Formula; Symmetry; Case; Method; Remark; Maximum zone-center phonon frequency (no LO-TO splitting) [cm⁻¹]
tetragonal Sn2PbSi; P-4m2; same cell size and shape as Sn2GeSi; DFT-LDA; without LO-TO splitting; 374
C; -; two-dimensional (2D) nanosheet, uniaxially strained in-plane by +4%, normal to a shortest lattice vector, remaining dimensions unchanged; LCBOP (force field); without LO-TO splitting; 1445